Q: What does rev-vdW-DF2 give for an ordered monolayer of the phosphonic acid C8H19O3P (R-PO(OH)2 → RPO3H* + H*, R = octyl, H* on a surface anion) on bare RuO2(110) (2.55 molecules per nm², 1 per cell) (remark: this kind of calculation missed its lab check; r2SCAN+rVV10's magnetism here may be an artefact; without spin, though the layer may be magnetic)?
A: The monolayer thickness (from the uncoated surface's top atom to the molecules', not counting H) is 6.5 Å.

Q: What does rev-vdW-DF2 give for an ordered monolayer of the carboxylic acid C13H23F3O2 (R-COOH → RCOO* + H*, R = 12,12,12-trifluorododecyl, H* on a surface anion) on clean rutile TiO2 (110) surface (grafting density 3.49 molecules/nm², 2 per simulation cell) (remark: this kind of calculation missed its lab check; sensitive to the slab's thickness)?
A: The monolayer thickness (from the uncoated surface's top atom to the molecules', not counting H) is 12.8 Å.

Q: What does rev-vdW-DF2 give for an ordered monolayer of the alcohol C12H26O (R-OH → RO* + ½ H2, R = dodecyl) on unmodified tantalum (110) (grafting density 4.35 molecules/nm², 1 per simulation cell) (remark: this kind of calculation missed its lab check)?
A: The monolayer thickness (from the uncoated surface's top atom to the molecules', not counting H) is 13.7 Å.

Task: estimate the rev-vdW-DF2 result for an ordered monolayer of the alkyne C6H10 (R-C≡CH → RCC* + ½ H2, R = butyl) on unmodified silver (111) (grafting density 5.56 molecules/nm², 2 per simulation cell) (remark: this kind of calculation missed its lab check).
Answer: monolayer thickness (from the uncoated surface's top atom to the molecules', not counting H) 7.6 Å

Task: estimate the rev-vdW-DF2 result for an ordered monolayer of the sulfonic acid C6H6O3S (R-SO3H → RSO3* + H*, R = phenyl, H* on a surface anion) on bare tetragonal SrTiO3(001), TiO2-ended (grafting density 3.3 molecules/nm², 1 per simulation cell) (remark: this kind of calculation missed its lab check).
Answer: monolayer thickness (from the uncoated surface's top atom to the molecules', not counting H) 6.4 Å

Task: estimate the rev-vdW-DF2 result for an ordered monolayer of the carboxylic acid C7H5F9O2 (R-COOH → RCOO* + ½ H2, R = 1H,1H,2H,2H-perfluorohexyl) on bare (110)-oriented RuAl surface (grafting density 2.66 molecules/nm², 1 per simulation cell) (remark: this kind of calculation missed its lab check; r2SCAN+rVV10's magnetism here may be an artefact).
Answer: monolayer thickness (from the uncoated surface's top atom to the molecules', not counting H) 8.1 Å

Q: What does rev-vdW-DF2 give for an ordered monolayer of the phosphonic acid C11H26NO3P (R-PO(OH)2 → RPO3H* + ½ H2, R = 11-aminoundecyl) on unmodified copper (100) (grafting density 3.94 molecules/nm², 1 per simulation cell) (remark: this kind of calculation missed its lab check)?
A: The monolayer thickness (from the uncoated surface's top atom to the molecules', not counting H) is 13.2 Å.

Task: estimate the rev-vdW-DF2 result for an ordered monolayer of the silanetriol C6H8O3Si (O-H* + R-Si(OH)3 → O-Si(OH)2R* + H2O, R = phenyl) on OH-saturated 4H-SiC(0001), each outermost Si carrying one OH (grafting density 4.07 molecules/nm², 2 per simulation cell) (remark: this kind of calculation missed its lab check; on the hexagonally stacked one of this polytype's two terraces; the silanes aren't cross-linked).
Answer: monolayer thickness (from the uncoated surface's top atom to the molecules', not counting H) 5.6 Å

Q: What does rev-vdW-DF2 give for an ordered monolayer of the amine C12H27N (R-NH2 → RNH2*, R = dodecyl) on bare TiC(100) (5.36 molecules per nm², 1 per cell) (remark: this kind of calculation missed its lab check)?
A: The monolayer thickness (from the uncoated surface's top atom to the molecules', not counting H) is 16.3 Å.

Q: What does rev-vdW-DF2 give for an ordered monolayer of the sulfonic acid C6H6O3S (R-SO3H → RSO3* + ½ H2, R = phenyl) on unmodified platinum (111) (grafting density 3.75 molecules/nm², 1 per simulation cell) (remark: this kind of calculation missed its lab check; includes a rearrangement of the surface)?
A: The monolayer thickness (from the uncoated surface's top atom to the molecules', not counting H) is 7.3 Å.

Q: What does rev-vdW-DF2 give for an ordered monolayer of the amine C10H6F17N (R-NH2 → RNH2*, R = 1H,1H,2H,2H-perfluorodecyl) on bare Ir(111) (2.24 molecules per nm², 1 per cell) (remark: this kind of calculation missed its lab check)?
A: The monolayer thickness (from the uncoated surface's top atom to the molecules', not counting H) is 10.1 Å.

Task: estimate the rev-vdW-DF2 result for an ordered monolayer of the phosphonic acid C6H7O3P (R-PO(OH)2 → RPO3H* + ½ H2, R = phenyl) on bare Nb(110) (4.34 molecules per nm², 2 per cell) (remark: this kind of calculation missed its lab check).
Answer: monolayer thickness (from the uncoated surface's top atom to the molecules', not counting H) 7.1 Å

Q: What does rev-vdW-DF2 give for an ordered monolayer of the phosphonic acid C6H7O3P (R-PO(OH)2 → RPO3H* + H*, R = phenyl, H* on a surface anion) on ZrO2(001) (monoclinic, clean surface) (grafting density 3.73 molecules/nm², 1 per simulation cell) (remark: this kind of calculation missed its lab check; includes a rearrangement of the surface)?
A: The monolayer thickness (from the uncoated surface's top atom to the molecules', not counting H) is 5.1 Å.

Task: estimate the rev-vdW-DF2 result for an ordered monolayer of the carboxylic acid C12H22O2 (R-COOH → RCOO* + ½ H2, R = undec-10-enyl) on unmodified rhodium (111) (grafting density 5.36 molecules/nm², 1 per simulation cell) (remark: this kind of calculation missed its lab check).
Answer: monolayer thickness (from the uncoated surface's top atom to the molecules', not counting H) 16.4 Å

Q: What does rev-vdW-DF2 give for an ordered monolayer of the carboxylic acid C12H22O2 (R-COOH → RCOO* + ½ H2, R = undec-10-enyl) on unmodified ruthenium (0001) (grafting density 5.29 molecules/nm², 1 per simulation cell) (remark: this kind of calculation missed its lab check)?
A: The monolayer thickness (from the uncoated surface's top atom to the molecules', not counting H) is 16.4 Å.

Q: What does rev-vdW-DF2 give for an ordered monolayer of the amine C12H27N (R-NH2 → RNH2*, R = dodecyl) on bare Al(111) (4.15 molecules per nm², 2 per cell) (remark: this kind of calculation missed its lab check)?
A: The monolayer thickness (from the uncoated surface's top atom to the molecules', not counting H) is 12.7 Å.

Task: estimate the rev-vdW-DF2 result for an ordered monolayer of the amine C6H7N (R-NH2 → RNH2*, R = phenyl) on bare (100)-oriented MgO surface (grafting density 3.25 molecules/nm², 2 per simulation cell) (remark: this kind of calculation missed its lab check).
Answer: monolayer thickness (from the uncoated surface's top atom to the molecules', not counting H) 4.8 Å

Task: estimate the rev-vdW-DF2 result for an ordered monolayer of the carboxylic acid C13H26O2 (R-COOH → RCOO* + H*, R = dodecyl, H* on a surface anion) on clean rutile SnO2 (110) surface (grafting density 4.66 molecules/nm², 2 per simulation cell) (remark: this kind of calculation missed its lab check; sensitive to the slab's thickness; not every molecule is bonded to the surface; protons moved, so the layer isn't quite the equation's product).
Answer: monolayer thickness (from the uncoated surface's top atom to the molecules', not counting H) 14.1 Å

Task: estimate the rev-vdW-DF2 result for an ordered monolayer of the thiol C6HF5S (R-SH → RS* + H*, R = pentafluorophenyl, H* on a surface anion) on bare wurtzite ZnO(10-10) (3.98 molecules per nm², 2 per cell) (remark: this kind of calculation missed its lab check).
Answer: monolayer thickness (from the uncoated surface's top atom to the molecules', not counting H) 7.0 Å

Q: What does rev-vdW-DF2 give for an ordered monolayer of the carboxylic acid C7H5F9O2 (R-COOH → RCOO* + H*, R = 1H,1H,2H,2H-perfluorohexyl, H* on a surface anion) on α-Al2O3 (surface orientation (0001), no adsorbates) (grafting density 2.04 molecules/nm², 2 per simulation cell) (remark: this kind of calculation missed its lab check; includes a rearrangement of the surface; a surface atom has sunk, which raises the work function, and another form may be as low)?
A: The monolayer thickness (from the uncoated surface's top atom to the molecules', not counting H) is 7.0 Å.

Task: estimate the rev-vdW-DF2 result for an ordered monolayer of the phosphonic acid C6H7O3P (R-PO(OH)2 → RPO3* + H2, R = phenyl) on bare Au(111) (3.92 molecules per nm², 2 per cell) (remark: this kind of calculation missed its lab check; without the herringbone reconstruction).
Answer: monolayer thickness (from the uncoated surface's top atom to the molecules', not counting H) 7.1 Å

Task: estimate the rev-vdW-DF2 result for an ordered monolayer of the phosphonic acid C11H23O3P (R-PO(OH)2 → RPO3H* + H*, R = undec-10-enyl, H* on a surface anion) on bare (10-10)-oriented AlN surface (grafting density 4.32 molecules/nm², 2 per simulation cell) (remark: this kind of calculation missed its lab check; protons moved, so the layer isn't quite the equation's product; the molecules pull a cation off the surface, and may etch it).
Answer: monolayer thickness (from the uncoated surface's top atom to the molecules', not counting H) 13.9 Å

Q: What does rev-vdW-DF2 give for an ordered monolayer of the carboxylic acid C13H26O2 (R-COOH → RCOO* + ½ H2, R = dodecyl) on clean Ta-terminated θ-TaN(0001) (grafting density 3.84 molecules/nm², 2 per simulation cell) (remark: this kind of calculation missed its lab check; a carboxylate has bent over, and binds through its carbon too)?
A: The monolayer thickness (from the uncoated surface's top atom to the molecules', not counting H) is 12.5 Å.

Q: What does rev-vdW-DF2 give for an ordered monolayer of the phosphonic acid C12H24F3O3P (R-PO(OH)2 → RPO3H* + ½ H2, R = 12,12,12-trifluorododecyl) on bare (110)-oriented NiAl surface (grafting density 4.33 molecules/nm², 1 per simulation cell) (remark: this kind of calculation missed its lab check)?
A: The monolayer thickness (from the uncoated surface's top atom to the molecules', not counting H) is 16.6 Å.

Task: estimate the rev-vdW-DF2 result for an ordered monolayer of the phosphonic acid C7H9O3P (R-PO(OH)2 → RPO3H* + ½ H2, R = benzyl) on unmodified tungsten (110) (grafting density 3.54 molecules/nm², 1 per simulation cell) (remark: this kind of calculation missed its lab check).
Answer: monolayer thickness (from the uncoated surface's top atom to the molecules', not counting H) 7.1 Å